Task: estimate the ωB97M-V/SMD//B3LYP-D4 result for the second transition state in the aqueous cleavage of the Al-O bond of Al(OH)2(H2O)-OAl(OH)2(H2O) (a cluster model of Al2O3) by H2PO4⁻ (3 further explicit waters, etchant at 1 mol/L, a path on which the metal first binds the new group; at this point: Al-O breaks).
Answer: Al-O Wiberg bond order (bond to the leaving group) 0.14, intrinsic atomic orbital charge on the central Al 1.50 e and intrinsic atomic orbital charge on the leaving O -0.92 e

Q: What does rev-vdW-DF2 give for the reaction Ir(CH3NC(CH3)NCH2)* → Ir* + CH3NC(CH3)NCH2* on Al/Ir-terminated IrAl(110) (remark: the barrier may be too low, as DFT didn't follow the whole path)?
A: The Ir-N distance in the transition state (breaking bond) is 2.44 Å, the magnitude of the transition state's imaginary frequency (rigid slab) is 54 cm-1, the net Bader charge on the adsorbate in the transition state is -1.89 e and the zero-point correction to the forward barrier is -0.04 eV.